First-principles data

An In atom (neighbours O at 2.10, 2.10, 2.14 and 2.16 Å; H at 1.86 Å; nearest metal In at 3.10 Å; 1.86 Å from the defect) at interstitial H (charge -1; as H on metal; nearest metals In at 1.9 Å, In at 2.0 Å, Ga at 3.2 Å, Ga at 3.2 Å and In at 3.5 Å) in amorphous oxide of In and Ga in the atomic ratio 1:2 was studied in r²SCAN (remark: not checked against measurements; a learned potential made the glass; usually not the lowest form at this charge; includes a lasting rearrangement of the glass; without the cell's charged background, about 0.2 eV higher per unit of positive charge; with the core hole its sign may differ), where its initial-state In 1s binding-energy shift (relative to its element's mean in the defect-free film) equals 0.38 eV and its initial-state In 1s binding-energy shift (relative to the same atom without the defect) equals 0.16 eV. Within r2SCAN-D4//ωB97X-D3(BJ), the gas-phase addition reaction of MoO$_2$Cl$_2$ with GeH$_4$ giving Mo(GeH$_3$O)(OH)Cl$_2$ (remark: not checked against measurements) is found to have an activation enthalpy at 298 K (from separated reactants, singlet path) of 149.9 kJ/mol. the product complex of the gas-phase ligand exchange Ir(Me-amd)(CO)2 + Al(CH3)3 → Ir(CH3)(CO)2 + Al(Me-amd)(CH3)2 (singlet; Me-amd: N,N'-dimethylacetamidinate) was studied in ωB97M-V//ωB97X-D3(BJ) (remark: not checked against measurements), where its enthalpy at 298 K relative to the separated reactants equals -173.9 kJ/mol. the gas-phase reaction MgCp(OSiMe3) → MgCp + OSiMe3 was studied in a collision-limit estimate on PBE0-D3(BJ) (remark: not checked against measurements), where its log10 of an upper bound on the high-pressure rate constant in s⁻¹ (200 °C) equals -32.5, its log10 of an upper bound on the high-pressure rate constant in s⁻¹ (300 °C) equals -23.6 and its log10 of an upper bound on the high-pressure rate constant in s⁻¹ (400 °C) equals -17.3. Within ωB97M-V//ωB97X-D3(BJ), the gas-phase ligand exchange Ir(Me-amd)(CO)2 + Si2H6 → IrH(CO)2 + CH3NC(CH3)N(CH3)SiH2SiH3 (Me-amd: N,N'-dimethylacetamidinate) (remark: not checked against measurements) is found to have a transition-state enthalpy at 298 K (relative to the separated reactants, singlet path, step 1 of 2) of 30.6 kJ/mol. An O atom (neighbours Ga at 2.01 Å (which has 5 O), In at 2.11 Å (5 O), In at 2.17 Å (6 O); 2.05 Å from the defect) at an O vacancy (charge +2; the missing O was bonded to 3 In and 1 Ga; nearest metals In at 2.0 Å, In at 2.2 Å, Ga at 2.8 Å, In at 2.8 Å and In at 3.5 Å) in amorphous InGaZnO4 (cooled at 270 K/ps) (1 eV broadening, energy scale calibrated to ZnO's measured peak) was studied in r2SCAN with half a core hole (remark: not checked against measurements; a learned potential made the glass; the structure isn't a minimum in HSE06; includes a lasting rearrangement of the glass), where its peak cross-section of the O K-edge absorption (1st of 3 peaks) equals 1.02 Mb, its peak cross-section of the O K-edge absorption (2nd of 3 peaks) equals 0.72 Mb and its peak cross-section of the O K-edge absorption (3rd of 3 peaks) equals 0.51 Mb. Within r2SCAN+rVV10, a shorted capacitor of polar (Pca21) Hf0.5Zr0.5O2 (001) between Mo(110) electrodes (8 cation planes thick, ordered alloy, bcc Mo strained to fit the film, abrupt single-domain model, polarization counted from cubic fluorite, with Hf in place of all the outermost cations at its top interface, polarized away from the top interface, at the interface that the polarization points toward) (remark: not checked against measurements) is found to have a distance from the film's outermost cations to the electrode's first plane of 2.57 Å, a buckling of the electrode's first plane of 0.36 Å, a Bader charge of the nearer half of the electrode of 0.27 e/nm², a mean Bader charge of the film's outermost O of -1.26 e and a greatest height of the film's O beyond its outermost cations of 1.11 Å. Si$_2$H$_6$ adsorbed on the I-precovered Si-terminated C54-TiSi$_2$(111) surface (5.9 I/nm²) (supercell area of 1.36 nm²) was studied in rev-vdW-DF2 (remark: the layer has a lower arrangement that the search missed; a rough estimate, and no saddle), where its energy to press the molecule through the layer, relative to the gas equals 0.19 eV.